{"formula": "CaRuPtSi2", "sg": "I-4m2", "case": "neutral Ru-on-Pt antisite, 25-atom cell, from the pure elements", "xc": "r2SCAN", "E_form [eV]": 0.65}
{"formula": "YTi2Co2", "sg": "I4/mmm", "case": "Ni substituting for Co, 1 in 10", "xc": "HSE06", "density of electronic states g(E) within roughly 0.4 eV on either side of the Fermi level [states/eV per atom]": 0.607}
{"formula": "NbW(010) slab", "sg": "Cmmm", "case": "11.3 Å film", "xc": "r2SCAN", "density of electronic states g(E) within roughly 0.2 eV on either side of the Fermi level [states/eV per atom]": 0.781}
{"formula": "La2ZrRh4Sb3", "sg": "P-4m2", "case": "Bi substituting for Sb (5-fold site), 1 in 9", "xc": "HISS", "density of electronic states g(E) within roughly 0.4 eV on either side of the Fermi level [states/eV per atom]": 0.432}
{"formula": "B2GaTa5", "sg": "Fmmm", "case": "substitutional N on the B site, 1 in 8", "xc": "r2SCAN+D3(BJ)", "density of electronic states g(E) within roughly 0.4 eV on either side of the Fermi level [states/eV per atom]": 0.387}
{"formula": "rocksalt SnTe", "sg": "Fm-3m", "case": "substitutional Ni on the Sn site, 1 in 16", "xc": "r2SCAN+rVV10", "energy of substitution [eV]": 1.45}
{"formula": "BiF2O2Y", "sg": "P-4m2", "case": "neutral interstitial O, 24-atom cell", "xc": "r2SCAN", "computed maximum gap around the Fermi energy [eV]": 2.714, "computed gap between the highest occupied and lowest unoccupied levels [eV]": 2.714}
{"formula": "cubic N2Zn3", "case": "substitutional Cu on the Zn site, 1 in 24", "xc": "r2SCAN+D4", "remark": "doubtful: it includes the strain energy of another functional's geometry", "energy of substitution [eV]": 1.74}
{"formula": "Na6OTe2", "sg": "P-3m1", "case": "(10-10) surface, 17.6 Å film", "xc": "r2SCAN+D4", "ionization potential (IP) [eV]": 4.65}
{"formula": "BiK4Rb2Sb", "sg": "P-6m2", "case": "substitutional Cs on the Rb site (next to 3 Bi and 6 K), 1 in 6", "xc": "PET-OMat-S (machine-learned potential)", "energy of substitution [eV]": 0.08}
{"formula": "β-AlH4Li(001) slab", "case": "10.4 Å film", "xc": "rev-vdW-DF2", "remark": "doubtful: it includes the strain energy of another functional's geometry", "γ_surf [J m-2]": 0.25}
{"formula": "Au4Er(110) slab", "sg": "I4/m", "case": "9.4 Å film", "xc": "PBEsol", "γ_surf [J m-2]": 1.18}
{"formula": "ZrPd2Cu", "sg": "Pmmn", "xc": "PBEsol", "remark": "without LO-TO splitting", "top zone-centre optical mode [1/cm]": 216}
{"formula": "high-pressure clinoenstatite (MgO3Si)", "case": "substitutional Ag on the Si site, 1 in 8", "xc": "SevenNet-0 (machine-learned potential)", "energy of substitution [eV]": 10.79}
{"formula": "B7CLa", "sg": "P-6m2", "xc": "WC", "remark": "doubtful: the cell and its end members may not have kept one structure", "mixing energy relative to LaC8 and LaB8 in the P6/mmm structure [meV atom⁻¹]": -72.11}
{"formula": "AlGaInSb3", "sg": "Amm2", "case": "substitutional Si on the Al site, 1 in 4", "xc": "HSE06", "energy of substitution [eV]": 0.92}
{"formula": "Hf2PSe2", "sg": "R-3m", "case": "nanosheet, 1 layer", "xc": "r2SCAN+D3(BJ)", "formation energy from the elements [eV per atom]": -1.44}
{"formula": "CdMgS3Zn", "sg": "Cm", "case": "neutral Cd vacancy, 36-atom cell, from the pure elements", "xc": "PET-OMat-S (machine-learned potential)", "E_form [eV]": 4.00}
{"formula": "PbSnPo2", "sg": "R-3m", "xc": "HSE06", "remark": "doubtful: the gap is so narrow that the bands may be inverted", "reciprocal of the direction-averaged inverse hole effective mass [m0]": 0.066}
{"formula": "GeS4Se4SiSn2", "sg": "P1", "xc": "MACE-MPA-0+D3(BJ) (machine-learned potential)", "Hill-averaged shear modulus GH [GPa]": 19.61, "E_Hill [GPa]": 50.44, "highest Γ-point phonon frequency of the simulation cell [1/cm]": 364.9, "mixing energy relative to SnGeS2Se2 and SnSiS2Se2 in the Cm structure [meV atom⁻¹]": -4.006, "ν_VRH": 0.286}
{"formula": "La3O6Sc(010) slab", "sg": "Amm2", "case": "18.7 Å film", "xc": "HSE06", "computed Eg^dir [eV]": 4.059}
{"formula": "PtSc6Te2(10-10) slab", "sg": "P-62m", "case": "13.4 Å film", "xc": "HSE12", "electron work function [eV]": 3.34}
{"formula": "Al3CoTa2(10-10) slab", "sg": "P63/mmc", "case": "13.2 Å film", "xc": "PET-OMat-S (machine-learned potential)", "γ_surf [J m-2]": 1.92}
{"formula": "Ag2AuIn", "sg": "P4/mmm", "case": "substitutional Hg on the In site, 1 in 8", "xc": "r2SCAN", "unit cell dimension a [Å]": 4.102, "length of lattice vector c [Å]": 4.365, "mean dopant-site bond length (CN = 12) [Å]": 2.974, "volumetric strain based on volume per atom [%]": 0.036}